| Compound | Space group | Theory | r2SCAN Sommerfeld coefficient [mJ/(mol K²)] |
|---|---|---|---|
| tetragonal SrAl4 | I4/mmm, #139 | r²SCAN with the coupling to phonons | 3.79 |
| Y3Sc6Tl2PbC3 | C2/m | r²SCAN with the coupling to phonons | 13.01 |
| cubic LaCd3 | Fm-3m, #225 | r²SCAN with the coupling to phonons | 5.33 |
| rhombohedral SrSn3As4 | R-3m, #166 | r²SCAN with the coupling to phonons | 4.91 |